Relaxed structures from a DFT study of Co substituting for Rh at the Σ3 (112)[1-10] symmetric tilt grain boundary in CsCl-type RhAl

They can include metastable forms and reference structures, such as a clean host or a free molecule. Learned potentials proposed many of the starting structures, and made any amorphous part.

A periodic cell (Al96CoRh95, net moment 1.5 μB), relaxed in r2SCAN with the first 24 atoms held:
192
Lattice="8.4246 5.159 0 -8.4246 5.159 0 0 0 29.5467" pbc="T T T"
Rh -2.107 2.631 0
Rh 2.106 2.631 0
Al -6.319 5.204 0
Al -2.106 5.204 0
Al 2.106 5.204 0
Al 6.318 5.204 0
Rh -2.106 7.79 0
Rh 2.106 7.79 0
Al 0 1.769 1.339
Al -4.212 6.928 1.339
Al 0 6.928 1.339
Al 4.212 6.928 1.339
Rh -4.213 4.329 1.374
Rh 0 4.329 1.374
Rh 4.213 4.329 1.374
Rh 0 9.488 1.374
Al 0 1.769 28.207
Rh -4.213 4.329 28.173
Rh 0 4.329 28.173
Rh 4.213 4.329 28.173
Al -4.212 6.928 28.207
Al 0 6.928 28.207
Al 4.212 6.928 28.207
Rh 0 9.488 28.173
Al -2.105 3.459 2.483
Al 2.107 3.459 2.483
Rh -6.318 6.052 2.512
Rh -2.105 6.052 2.512
Rh 2.107 6.052 2.512
Rh 6.319 6.052 2.512
Al -2.105 8.618 2.483
Al 2.107 8.618 2.483
Al 0.002 0.014 3.729
Al -4.21 5.173 3.73
Al 0.002 5.173 3.729
Al 4.214 5.174 3.729
Rh -4.211 2.589 3.778
Rh 0.001 2.588 3.778
Rh 4.214 2.588 3.777
Rh 0.001 7.747 3.778
Al -2.104 1.723 4.949
Al 2.109 1.722 4.949
Al -2.104 6.881 4.949
Al 2.109 6.882 4.949
Rh -6.316 4.307 4.959
Rh -2.104 4.306 4.959
Rh 2.109 4.306 4.958
Rh 6.321 4.306 4.958
Rh 0.004 0.856 6.18
Al -4.209 3.443 6.182
Al 0.004 3.442 6.179
Al 4.216 3.442 6.179
Rh -4.208 6.015 6.181
Rh 0.003 6.015 6.18
Rh 4.216 6.014 6.18
Al 0.003 8.601 6.179
Rh -2.101 2.574 7.392
Rh 2.112 2.574 7.392
Al -6.312 5.153 7.394
Al -2.103 5.154 7.394
Al 2.111 5.154 7.391
Al 6.323 5.154 7.391
Rh -2.102 7.733 7.393
Rh 2.111 7.733 7.392
Al 0.009 1.705 8.604
Rh -4.206 4.293 8.606
Rh 0.006 4.293 8.602
Rh 4.218 4.29 8.606
Al -4.207 6.864 8.61
Al 0.003 6.864 8.604
Al 4.218 6.866 8.603
Rh 0.005 9.452 8.601
Al -2.097 3.427 9.836
Al 2.116 3.424 9.837
Rh -6.307 5.999 9.826
Rh -2.104 6 9.827
Rh 2.113 6.001 9.823
Rh 6.325 6.001 9.823
Al -2.102 8.583 9.837
Al 2.111 8.586 9.836
Rh 0.014 2.558 11
Rh -4.204 7.71 11.026
Rh 0.002 7.717 11.001
Rh 4.22 7.722 11
Al -4.205 5.147 11.086
Al 0.005 5.132 11.05
Al 4.22 5.136 11.052
Al 0.01 10.291 11.05
Al -2.096 1.695 12.294
Al 2.142 1.684 12.315
Rh -6.301 4.266 12.27
Rh -2.107 4.265 12.269
Rh 2.116 4.26 12.266
Rh 6.325 4.26 12.266
Al -2.125 6.842 12.316
Al 2.113 6.854 12.294
Rh 0.013 0.829 13.396
Al -4.203 3.396 13.427
Al 0.007 3.387 13.429
Al 4.221 3.36 13.436
Rh 0.006 5.988 13.396
Rh 4.222 5.985 13.402
Al 0.01 8.546 13.43
Co -4.203 5.966 13.45
Rh -2.097 2.533 14.772
Rh 2.109 2.549 14.774
Al -6.308 5.127 14.757
Al -2.096 5.127 14.756
Al 2.115 5.124 14.771
Al 6.331 5.124 14.771
Rh -2.087 7.708 14.773
Rh 2.121 7.693 14.772
Rh 0.008 0.851 16.146
Al -4.204 3.409 16.097
Al 0.005 3.412 16.108
Al 4.221 3.409 16.106
Rh -4.203 6.001 16.08
Rh 0.011 6.01 16.146
Rh 4.221 6.005 16.146
Al 0.013 8.57 16.108
Al -2.099 1.715 17.25
Al 2.12 1.715 17.238
Al -2.104 6.874 17.237
Rh -6.306 4.287 17.271
Rh -2.103 4.287 17.271
Rh 2.113 4.281 17.284
Rh 6.328 4.281 17.284
Al 2.116 6.874 17.25
Rh -4.205 2.587 18.541
Rh 0.006 2.585 18.542
Al -8.417 5.158 18.495
Al -4.205 5.163 18.477
Al 0.007 5.158 18.495
Al 4.219 5.159 18.496
Rh -4.205 7.738 18.533
Rh 0.009 7.743 18.542
Al -2.1 3.448 19.71
Al 2.113 3.446 19.712
Rh -6.311 6.022 19.718
Rh -2.101 6.022 19.717
Rh 2.113 6.023 19.724
Rh 6.324 6.023 19.724
Al -2.1 8.605 19.712
Al 2.113 8.607 19.71
Al 0.006 1.725 20.942
Rh -4.207 4.313 20.941
Rh 0.004 4.311 20.943
Rh 4.218 4.31 20.942
Al -4.207 6.884 20.94
Al 0.005 6.884 20.942
Al 4.218 6.885 20.943
Rh 0.006 9.47 20.943
Rh -2.102 2.591 22.155
Rh 2.111 2.59 22.154
Al -6.313 5.17 22.153
Al -2.102 5.17 22.153
Al 2.111 5.169 22.155
Al 6.323 5.169 22.155
Rh -2.102 7.749 22.154
Rh 2.111 7.749 22.155
Rh 0.003 0.868 23.366
Al -4.209 3.455 23.367
Al 0.003 3.455 23.367
Al 4.216 3.455 23.368
Rh -4.209 6.027 23.365
Rh 0.004 6.027 23.366
Rh 4.216 6.027 23.366
Al 0.004 8.614 23.367
Al -2.104 1.733 24.598
Al 2.109 1.732 24.598
Rh -6.316 4.317 24.588
Rh -2.104 4.317 24.588
Rh 2.109 4.316 24.588
Rh 6.321 4.316 24.588
Al -2.104 6.891 24.598
Al 2.109 6.891 24.598
Al 0.002 0.021 25.818
Rh -4.211 2.595 25.769
Rh 0.001 2.595 25.769
Rh 4.214 2.595 25.769
Al -4.211 5.18 25.818
Al 0.002 5.18 25.818
Al 4.214 5.18 25.818
Rh 0.002 7.754 25.769
Rh -6.318 6.056 27.035
Rh -2.105 6.056 27.035
Rh 2.107 6.056 27.035
Rh 6.32 6.056 27.035
Al -2.106 3.463 27.064
Al 2.107 3.463 27.064
Al -2.105 8.622 27.064
Al 2.107 8.622 27.064

A periodic cell (Al96CoRh95, net moment 1 μB), relaxed in r2SCAN with the first 24 atoms held:
192
Lattice="8.4246 5.159 0 -8.4246 5.159 0 0 0 29.5467" pbc="T T T"
Rh -2.107 2.631 0
Rh 2.106 2.631 0
Al -6.319 5.204 0
Al -2.106 5.204 0
Al 2.106 5.204 0
Al 6.318 5.204 0
Rh -2.106 7.79 0
Rh 2.106 7.79 0
Al 0 1.769 1.339
Al -4.212 6.928 1.339
Al 0 6.928 1.339
Al 4.212 6.928 1.339
Rh -4.213 4.329 1.374
Rh 0 4.329 1.374
Rh 4.213 4.329 1.374
Rh 0 9.488 1.374
Al 0 1.769 28.207
Rh -4.213 4.329 28.173
Rh 0 4.329 28.173
Rh 4.213 4.329 28.173
Al -4.212 6.928 28.207
Al 0 6.928 28.207
Al 4.212 6.928 28.207
Rh 0 9.488 28.173
Al -2.105 3.461 2.482
Al 2.107 3.461 2.482
Rh -6.317 6.054 2.511
Rh -2.105 6.055 2.511
Rh 2.107 6.054 2.512
Rh 6.319 6.054 2.511
Al -2.105 8.62 2.483
Al 2.107 8.62 2.482
Al 0.002 0.018 3.729
Al -4.21 5.177 3.729
Al 0.002 5.177 3.729
Al 4.214 5.176 3.728
Rh -4.211 2.592 3.776
Rh 0.002 2.591 3.776
Rh 4.214 2.592 3.777
Rh 0.001 7.751 3.777
Al -2.104 1.728 4.946
Al 2.109 1.727 4.948
Al 2.109 6.886 4.948
Rh -6.317 4.311 4.958
Rh -2.103 4.313 4.955
Rh 2.109 4.311 4.958
Rh 6.321 4.311 4.957
Al -2.104 6.887 4.951
Rh 0.003 0.861 6.178
Al -4.209 3.449 6.177
Al 0.004 3.449 6.177
Al 4.218 3.447 6.18
Rh -4.209 6.02 6.179
Rh 0.005 6.021 6.179
Rh 4.216 6.02 6.178
Al 0.002 8.606 6.18
Rh -2.102 2.586 7.384
Rh 2.111 2.58 7.39
Al -6.316 5.16 7.392
Al -2.101 5.163 7.39
Al 2.114 5.159 7.392
Al 6.323 5.16 7.391
Rh -2.101 7.741 7.395
Rh 2.111 7.739 7.39
Al 0.005 1.714 8.601
Rh -4.207 4.301 8.6
Rh 0.007 4.301 8.6
Rh 4.221 4.299 8.602
Al -4.208 6.873 8.604
Al 0.008 6.873 8.605
Al 4.219 6.872 8.601
Rh 0.003 9.458 8.602
Al -2.099 3.438 9.831
Al 2.115 3.433 9.832
Rh -6.319 6.006 9.823
Rh -2.1 6.013 9.821
Rh 2.12 6.006 9.822
Rh 6.325 6.013 9.817
Al 2.111 8.592 9.833
Al -2.099 8.608 9.867
Rh 0.008 2.57 11
Al -4.207 5.145 11.048
Al 0.01 5.145 11.048
Rh -4.2 7.732 11.003
Rh 0.004 7.731 11.002
Rh 4.221 7.729 11
Al 4.253 5.134 11.063
Al -0.026 10.292 11.063
Al -2.098 1.673 12.287
Al 2.116 1.705 12.292
Rh -6.317 4.271 12.264
Rh -2.098 4.27 12.261
Rh 2.121 4.27 12.264
Co 6.326 4.277 12.266
Al -2.098 6.897 12.289
Al 2.114 6.864 12.292
Rh 0.005 0.837 13.399
Al -4.205 3.399 13.429
Al 0.009 3.399 13.429
Al 4.257 3.413 13.416
Rh -4.201 5.999 13.397
Rh 0.008 6 13.397
Rh 4.226 5.995 13.399
Al -0.028 8.572 13.415
Al 6.328 5.108 14.736
Rh -2.096 2.534 14.769
Rh 2.128 2.54 14.769
Al -6.306 5.124 14.768
Al -2.096 5.118 14.765
Al 2.115 5.124 14.768
Rh -2.095 7.695 14.77
Rh 2.105 7.7 14.769
Rh 0.01 0.838 16.138
Al -4.207 3.397 16.106
Al 0.011 3.396 16.105
Al 4.224 3.398 16.1
Rh -4.2 5.996 16.143
Rh 0.006 5.995 16.143
Rh 4.221 5.997 16.138
Al 0.005 8.557 16.099
Al -2.098 1.704 17.245
Al 2.115 1.706 17.247
Al 2.114 6.865 17.247
Rh -6.313 4.272 17.279
Rh -2.098 4.269 17.278
Rh 2.116 4.272 17.279
Rh 6.326 4.274 17.273
Al -2.098 6.863 17.255
Rh 0.008 2.573 18.542
Al -4.206 5.147 18.495
Al 0.008 5.147 18.495
Al 4.22 5.148 18.494
Rh -4.204 7.733 18.542
Rh 0.007 7.733 18.542
Rh 4.22 7.732 18.542
Al 0.006 10.307 18.494
Al -2.1 3.437 19.713
Al 2.113 3.438 19.713
Rh -6.312 6.013 19.723
Rh -2.1 6.012 19.724
Rh 2.113 6.014 19.723
Rh 6.325 6.013 19.722
Al -2.1 8.597 19.711
Al 2.112 8.597 19.713
Al 0.005 1.717 20.944
Rh -4.207 4.303 20.945
Rh 0.005 4.303 20.945
Rh 4.218 4.303 20.944
Al -4.207 6.876 20.943
Al 0.005 6.876 20.943
Al 4.218 6.876 20.943
Rh 0.005 9.462 20.944
Rh -2.102 2.583 22.156
Rh 2.111 2.583 22.156
Al -6.314 5.163 22.156
Al -2.102 5.162 22.156
Al 2.111 5.162 22.156
Al 6.323 5.162 22.155
Rh -2.102 7.742 22.156
Rh 2.11 7.742 22.156
Rh 0.004 0.862 23.367
Al -4.209 3.449 23.369
Al 0.004 3.449 23.369
Al 4.216 3.449 23.368
Rh -4.209 6.022 23.367
Rh 0.004 6.022 23.367
Rh 4.216 6.021 23.367
Al 0.003 8.608 23.368
Al -2.104 1.728 24.599
Al 2.109 1.728 24.599
Rh -6.316 4.312 24.589
Rh -2.103 4.312 24.589
Rh 2.109 4.312 24.589
Rh 6.321 4.312 24.589
Al -2.104 6.887 24.599
Al 2.109 6.887 24.599
Al 0.002 0.018 25.818
Rh -4.211 2.592 25.769
Rh 0.001 2.592 25.769
Rh 4.214 2.592 25.769
Al -4.21 5.177 25.818
Al 0.002 5.177 25.818
Al 4.214 5.177 25.818
Rh 0.002 7.751 25.769
Rh -6.317 6.055 27.035
Rh -2.105 6.054 27.035
Rh 2.107 6.054 27.035
Rh 6.319 6.054 27.035
Al -2.105 3.461 27.065
Al 2.107 3.461 27.064
Al -2.105 8.62 27.064
Al 2.107 8.62 27.064

A periodic cell (Al96CoRh95, net moment 0.9 μB), relaxed in r2SCAN with the first 24 atoms held:
192
Lattice="8.4246 5.159 0 -8.4246 5.159 0 0 0 29.5467" pbc="T T T"
Rh -2.107 2.631 0
Rh 2.106 2.631 0
Al -6.319 5.204 0
Al -2.106 5.204 0
Al 2.106 5.204 0
Al 6.318 5.204 0
Rh -2.106 7.79 0
Rh 2.106 7.79 0
Al 0 1.769 1.339
Al -4.212 6.928 1.339
Al 0 6.928 1.339
Al 4.212 6.928 1.339
Rh -4.213 4.329 1.374
Rh 0 4.329 1.374
Rh 4.213 4.329 1.374
Rh 0 9.488 1.374
Al 0 1.769 28.207
Rh -4.213 4.329 28.173
Rh 0 4.329 28.173
Rh 4.213 4.329 28.173
Al -4.212 6.928 28.207
Al 0 6.928 28.207
Al 4.212 6.928 28.207
Rh 0 9.488 28.173
Al -2.105 3.461 2.482
Al 2.107 3.461 2.482
Rh -6.318 6.054 2.511
Rh -2.105 6.054 2.511
Rh 2.107 6.054 2.511
Rh 6.319 6.054 2.511
Al -2.105 8.62 2.482
Al 2.107 8.62 2.482
Al 0.002 0.018 3.728
Al -4.21 5.177 3.729
Al 0.002 5.177 3.728
Al 4.214 5.177 3.728
Rh -4.211 2.592 3.777
Rh 0.001 2.592 3.777
Rh 4.214 2.592 3.777
Rh 0.001 7.751 3.777
Al -2.104 1.728 4.947
Al 2.109 1.728 4.947
Al -2.104 6.886 4.947
Al 2.108 6.887 4.947
Rh -6.316 4.312 4.957
Rh -2.104 4.312 4.957
Rh 2.109 4.312 4.957
Rh 6.321 4.312 4.957
Rh 0.004 0.862 6.179
Al -4.209 3.449 6.178
Al 0.004 3.449 6.178
Al 4.216 3.448 6.178
Rh -4.209 6.021 6.179
Rh 0.004 6.021 6.179
Rh 4.216 6.021 6.179
Al 0.004 8.607 6.178
Rh -2.101 2.582 7.39
Rh 2.111 2.582 7.39
Al -6.314 5.162 7.391
Al -2.101 5.162 7.391
Al 2.111 5.162 7.391
Al 6.323 5.162 7.39
Rh -2.101 7.741 7.39
Rh 2.11 7.741 7.39
Al 0.006 1.716 8.602
Rh -4.207 4.302 8.601
Rh 0.006 4.302 8.601
Rh 4.218 4.302 8.601
Al -4.206 6.875 8.604
Al 0.005 6.875 8.604
Al 4.218 6.875 8.602
Rh 0.005 9.461 8.601
Al -2.099 3.437 9.833
Al 2.115 3.437 9.834
Rh -6.312 6.012 9.823
Rh -2.099 6.011 9.823
Rh 2.113 6.012 9.823
Rh 6.325 6.011 9.823
Al -2.099 8.595 9.834
Al 2.112 8.596 9.834
Rh 0.008 2.573 11.002
Rh -4.201 7.732 11.003
Rh 0.005 7.732 11.003
Rh 4.22 7.732 11.002
Al -4.206 5.147 11.052
Al 0.008 5.146 11.052
Al 4.221 5.146 11.052
Al 0.006 10.305 11.052
Al -2.097 1.704 12.297
Al 2.117 1.703 12.299
Rh -6.312 4.27 12.269
Rh -2.098 4.271 12.266
Rh 2.116 4.27 12.268
Rh 6.327 4.262 12.281
Al -2.097 6.872 12.315
Al 2.113 6.862 12.299
Rh 0.009 0.833 13.402
Al -4.203 3.397 13.435
Al 0.008 3.397 13.435
Al 4.236 3.389 13.443
Rh -4.188 6.007 13.401
Rh -0.005 6.007 13.402
Rh 4.223 5.992 13.402
Al -0.007 8.548 13.444
Rh -2.096 2.532 14.773
Rh 2.119 2.542 14.773
Al -6.299 5.126 14.773
Al -2.095 5.147 14.773
Al 2.108 5.126 14.773
Al 6.33 5.082 14.773
Co -2.094 7.669 14.773
Rh 2.117 7.701 14.773
Rh 0.008 0.834 16.145
Al -4.203 3.398 16.111
Al 0.008 3.398 16.111
Al 4.235 3.39 16.103
Rh -4.188 6.008 16.145
Rh -0.005 6.008 16.145
Rh 4.223 5.993 16.145
Al -0.007 8.549 16.103
Al -2.098 1.704 17.25
Al 2.116 1.703 17.248
Al -2.098 6.872 17.232
Al 2.112 6.862 17.248
Rh -6.313 4.27 17.278
Rh -2.098 4.272 17.28
Rh 2.116 4.27 17.278
Rh 6.327 4.262 17.266
Rh 0.008 2.573 18.545
Al -4.206 5.147 18.494
Al 0.008 5.147 18.494
Al 4.22 5.146 18.495
Rh -4.202 7.732 18.543
Rh 0.005 7.732 18.544
Rh 4.22 7.732 18.545
Al 0.006 10.305 18.495
Al -2.1 3.438 19.713
Al 2.114 3.437 19.712
Rh -6.312 6.012 19.723
Rh -2.1 6.012 19.723
Rh 2.112 6.013 19.723
Rh 6.325 6.012 19.723
Al -2.1 8.596 19.713
Al 2.111 8.596 19.712
Al 0.005 1.716 20.944
Rh -4.207 4.303 20.945
Rh 0.006 4.303 20.945
Rh 4.218 4.303 20.945
Al -4.206 6.875 20.943
Al 0.005 6.875 20.943
Al 4.218 6.875 20.944
Rh 0.005 9.461 20.945
Rh -2.102 2.583 22.157
Rh 2.111 2.583 22.156
Al -6.314 5.162 22.156
Al -2.102 5.162 22.155
Al 2.111 5.162 22.156
Al 6.323 5.162 22.156
Rh -2.102 7.742 22.157
Rh 2.11 7.742 22.156
Rh 0.004 0.862 23.367
Al -4.209 3.449 23.369
Al 0.004 3.449 23.369
Al 4.216 3.449 23.369
Rh -4.209 6.021 23.367
Rh 0.004 6.021 23.367
Rh 4.216 6.021 23.367
Al 0.003 8.608 23.369
Al -2.104 1.728 24.599
Al 2.109 1.728 24.599
Rh -6.316 4.312 24.589
Rh -2.104 4.312 24.589
Rh 2.109 4.312 24.589
Rh 6.321 4.312 24.59
Al -2.104 6.887 24.599
Al 2.108 6.887 24.599
Al 0.002 0.018 25.818
Rh -4.211 2.592 25.769
Rh 0.001 2.592 25.769
Rh 4.214 2.592 25.77
Al -4.21 5.177 25.818
Al 0.002 5.177 25.818
Al 4.214 5.177 25.818
Rh 0.001 7.751 25.77
Rh -6.317 6.054 27.035
Rh -2.105 6.054 27.035
Rh 2.107 6.054 27.035
Rh 6.319 6.054 27.035
Al -2.105 3.461 27.065
Al 2.107 3.461 27.064
Al -2.105 8.62 27.064
Al 2.107 8.62 27.064

A slab (Al96CoRh95, net moment 0.6 μB), relaxed in r2SCAN with the first 24 atoms held:
192
Lattice="8.4246 5.159 0 -8.4246 5.159 0 0 0 41.01" pbc="T T F"
Rh -4.213 4.344 18.525
Rh 0 4.344 18.525
Rh 4.213 4.344 18.525
Rh 0 9.503 18.525
Al 0 1.785 18.557
Al -4.212 6.944 18.557
Al 0 6.944 18.557
Al 4.212 6.944 18.557
Rh -2.107 2.648 19.896
Rh 2.106 2.648 19.896
Al -6.319 5.22 19.896
Al -2.106 5.22 19.896
Al 2.106 5.22 19.896
Al 6.318 5.22 19.896
Rh -2.106 7.807 19.896
Rh 2.106 7.807 19.896
Al 0 1.784 21.236
Al -4.212 6.943 21.236
Al 0 6.943 21.236
Al 4.212 6.943 21.236
Rh -4.213 4.344 21.27
Rh 0 4.344 21.27
Rh 4.213 4.344 21.27
Rh 0 9.503 21.27
Al -4.218 3.421 6.513
Al -0.005 3.421 6.513
Al 4.207 3.421 6.513
Al -0.005 8.58 6.513
Rh -0.006 0.831 6.588
Rh -4.218 5.99 6.588
Rh -0.005 5.99 6.588
Rh 4.207 5.99 6.588
Al -2.112 1.673 7.527
Al 2.1 1.673 7.526
Al -2.112 6.832 7.526
Al 2.1 6.832 7.526
Rh -6.324 4.229 7.652
Rh -2.112 4.229 7.652
Rh 2.101 4.229 7.652
Rh 6.313 4.229 7.652
Rh -0.007 2.567 8.915
Al -4.219 5.152 8.858
Al -0.007 5.152 8.858
Al 4.205 5.152 8.858
Rh -4.219 7.726 8.915
Rh -0.007 7.726 8.915
Rh 4.205 7.726 8.915
Al -0.007 10.311 8.858
Al -2.113 3.439 10.038
Al 2.099 3.439 10.038
Al -2.113 8.598 10.038
Al 2.099 8.598 10.038
Rh -6.325 6.022 10.101
Rh -2.113 6.022 10.101
Rh 2.099 6.022 10.101
Rh 6.312 6.022 10.101
Al -0.006 1.721 11.295
Rh -4.219 4.3 11.305
Rh -0.006 4.3 11.305
Rh 4.206 4.3 11.305
Al -4.218 6.88 11.295
Al -0.006 6.88 11.295
Al 4.206 6.88 11.295
Rh -0.006 9.459 11.305
Rh -2.112 2.599 12.522
Rh 2.1 2.599 12.522
Al -6.324 5.171 12.501
Al -2.112 5.171 12.501
Al 2.101 5.171 12.501
Al 6.313 5.171 12.501
Rh -2.112 7.758 12.522
Rh 2.1 7.758 12.522
Rh -0.004 0.873 13.722
Al -4.217 3.46 13.721
Al -0.004 3.46 13.721
Al 4.208 3.46 13.721
Rh -4.217 6.032 13.722
Rh -0.004 6.032 13.722
Rh 4.208 6.032 13.722
Al -0.004 8.619 13.721
Al -2.109 1.742 14.948
Al 2.103 1.742 14.948
Rh -6.322 4.329 14.946
Rh -2.109 4.328 14.946
Rh 2.103 4.328 14.946
Rh 6.315 4.329 14.946
Al -2.11 6.901 14.948
Al 2.103 6.901 14.948
Rh -4.215 2.606 16.123
Rh -0.002 2.606 16.123
Rh 4.21 2.606 16.123
Rh -0.002 7.765 16.123
Al -0.002 0.033 16.169
Al -4.215 5.192 16.169
Al -0.002 5.192 16.169
Al 4.21 5.192 16.169
Al -2.107 3.476 17.414
Al 2.105 3.476 17.414
Rh -6.32 6.069 17.387
Rh -2.107 6.069 17.387
Rh 2.105 6.069 17.387
Rh 6.317 6.069 17.387
Al -2.107 8.635 17.413
Al 2.105 8.635 17.413
Al -2.107 3.475 22.377
Al 2.106 3.475 22.377
Rh -6.32 6.069 22.406
Rh -2.107 6.069 22.406
Rh 2.105 6.069 22.406
Rh 6.317 6.069 22.406
Al -2.107 8.634 22.377
Al 2.105 8.634 22.377
Al -0.002 0.033 23.625
Al -4.215 5.192 23.625
Al -0.002 5.192 23.625
Al 4.21 5.192 23.625
Rh -4.215 2.607 23.671
Rh -0.002 2.607 23.671
Rh 4.211 2.607 23.671
Rh -0.002 7.766 23.672
Al -2.109 1.741 24.84
Al 2.103 1.741 24.84
Rh -2.109 4.326 24.849
Al -2.109 6.901 24.844
Al 2.103 6.9 24.841
Rh -6.322 4.325 24.851
Rh 2.104 4.325 24.851
Rh 6.315 4.325 24.851
Rh -0.005 0.877 26.071
Al -4.216 3.462 26.073
Al -0.004 3.462 26.073
Al 4.21 3.462 26.076
Rh -4.217 6.037 26.07
Rh -0.004 6.037 26.07
Rh 4.208 6.036 26.071
Al -0.005 8.621 26.076
Rh -2.111 2.594 27.277
Rh 2.101 2.593 27.279
Al -6.325 5.172 27.282
Al -2.112 5.174 27.281
Al 2.103 5.172 27.282
Al 6.313 5.172 27.282
Rh -2.111 7.753 27.285
Rh 2.101 7.751 27.279
Al -0.007 1.726 28.508
Rh -4.218 4.314 28.487
Rh -0.007 4.314 28.487
Rh 4.208 4.314 28.49
Al -4.219 6.886 28.509
Al -0.005 6.886 28.509
Al 4.207 6.885 28.509
Rh -0.009 9.472 28.49
Al -2.113 3.436 29.711
Al 2.099 3.436 29.71
Rh -6.329 6.015 29.7
Rh -2.113 6.019 29.701
Rh 2.103 6.015 29.701
Rh 6.311 6.01 29.708
Al -2.113 8.609 29.746
Al 2.099 8.595 29.71
Rh -0.008 2.577 30.903
Rh 4.213 2.586 30.905
Rh -0.016 7.745 30.905
Rh 4.205 7.736 30.903
Al 4.235 5.143 30.98
Al 8.386 5.143 30.98
Al -4.219 5.154 30.966
Al -0.008 5.154 30.966
Al -2.114 1.678 32.14
Al 2.098 1.711 32.141
Rh -6.331 4.287 32.084
Rh -2.114 4.281 32.084
Rh 2.103 4.287 32.083
Co 6.311 4.277 32.092
Al -2.114 6.898 32.14
Al 2.098 6.87 32.141
Rh -0.011 0.787 33.342
Rh -4.216 5.949 33.344
Rh -0.009 5.949 33.345
Rh 4.21 5.947 33.343
Al 4.228 3.403 33.443
Al -0.029 8.561 33.443
Al -4.225 3.392 33.472
Al -0.001 3.391 33.472
Rh -2.112 2.542 34.402
Rh 2.116 2.556 34.408
Al 6.312 5.115 34.442
Rh -2.113 7.716 34.403
Rh 2.083 7.716 34.408
Al -6.322 5.143 34.483
Al -2.113 5.131 34.474
Al 2.097 5.143 34.483
